Q: What does r2SCAN+rVV10 give for an α-In2Se3-type monolayer of In2Se3 at the transition state of uniform reversal with its dipole opposite to the polar form's (the polar form is taken with its fourfold metal below and sixfold above, in an applied vertical field D/ε0, positive upward, atoms held fixed) (remark: not checked against measurements)?
A: The energy difference from the polar phase in an applied field of 2 V/nm is 0.02 meV per 5-atom cell.